HISS gives ordered Pb2CdSe1.5S1.5 (space group C2) (remark: doubtful: it includes the strain energy of another functional's geometry) an alloy formation enthalpy from the Immm parent compounds Pb2CdS3 and Pb2CdSe3 of 6.608 meV atom⁻¹.